DFT results

- PbSi3Sn4 in Cm, monoclinic: PBEsol mixing energy relative to SiSn and PbSn in the Cm structure 60.52 meV/atom